Calculated properties

Al4Co8Nb3Hf [Pm-3m] was studied in DFT-PBEsol, where its a-axis lattice constant equals 5.906 Å, its ρ_calc equals 8.357 g/cc and its avg. NN distance rNN equals 2.536 Å.

Within DFT-r2SCAN, Ru2VTi3Si4 [Amm2] (+1.5% uniaxial strain along [010]) is found to have a volume of 14.4 Å³/atom.